Calculated properties

formula, case, functional, remark, ΔE‡ from the separately adsorbed reactants [eV]
reaction Rh(MeCp)(chd)* + O* → Rh(cyclo[CH2CHCHCHCHCH])(MeCp)* + OH* on Rh(211) precovered with 7.9 O per nm², "1.78 nm² cell, chd: 1,3-cyclohexadiene", r2SCAN+rVV10//rev-vdW-DF2, "the same calculation in rev-vdW-DF2 missed its lab check on clean surfaces' barriers; the layer rearranges into a higher form than its reference, and a lower one may exist; an adsorbate's ring lies on the surface, and has nearly left its metal; the slab's lower magnetic state isn't used", 0.90